The band of the antisymmetric deformation of CH3 bonded to O (2 modes per cell) at the reacting site after the step O-H* + Hf(MeCp)2Me(OMe) → O-Hf(MeCp)Me(OMe)* + MeCpH on alpha-cristobalite SiO₂ (101) surface carrying 4.9 × 10¹⁴ single silanols/cm² (cell covering 1.6 square nanometres) was studied in r²SCAN+rVV10 (remark: such values missed their lab check in r2SCAN+rVV10; the product may have lower forms), where its ν̃_harm of the band's lowest-wavenumber component equals 1481 cm⁻¹ and its harmonic frequency ω of the band's highest-frequency mode equals 1488 cm⁻¹.
The band of the symmetric C-H stretch of CH3 bonded to N (3 modes per cell) at the reacting site before the step N-Hf(NH2)(NMe2)2* + NH3 → N-Hf(NH2)2(NMe2)* + HNMe2 (earlier: Hf(NMe2)4 binds at N-H and loses NMe2 as HNMe2, then NH3 replaces the grafted group's NMe2 with NH2, releasing HNMe2) on (0001) surface of β-Si₃N₄ bearing 6.0 NH₂ and 6.0 NH per square nanometer (cell covering 1.5 square nanometres) was studied in r²SCAN+rVV10 (remark: such values missed their lab check in r2SCAN+rVV10), where its ν̃_harm of the band's lowest-wavenumber component equals 2898 cm⁻¹ and its harmonic frequency ω of the band's highest-frequency mode equals 2920 cm⁻¹.
Within r²SCAN+rVV10, the band of the symmetric Rh-N stretch of NH2 bonded to two Rh (2 modes per cell) at the reacting site after the step N2H4 → NH2* + NH2* (N2H4 dissociates at its N-N bond) on Rh(111) (clean) (cell covering 1.0 square nanometres) (remark: such values missed their lab check in r2SCAN+rVV10; the product may have lower forms) is found to have a ν̃_harm of the band's lowest-wavenumber component of 504 cm⁻¹ and a harmonic frequency ω of the band's highest-frequency mode of 514 cm⁻¹.
Within r²SCAN+rVV10, the band of the rock of CH3 bonded to C (mixed with the C-C stretch of CH3 bonded to C; the highest in wavenumber of 8 such; 2 modes per cell) at the reacting site after the step SiH3(NiPr2) → SiH3* + NiPr2* on Mo(110) (clean) (cell covering 1.1 square nanometres) (remark: such values missed their lab check in r2SCAN+rVV10; the product may have lower forms) is found to have a ν̃_harm of the band's lowest-wavenumber component of 1168 cm⁻¹ and a harmonic frequency ω of the band's highest-frequency mode of 1182 cm⁻¹.